First-principles data

With r2SCAN+rVV10 with HSE06 band edges, we obtain for Ibam SiSe2(010) on F-43m GaAs(110) a VBO (film relative to the substrate) of -1.08 eV and a CBO (film relative to the substrate) of 0.273 eV.
With r2SCAN+rVV10, we obtain for Ta3In (space group Pm-3n) an E$_{form}$ of 0.06 eV atom⁻¹.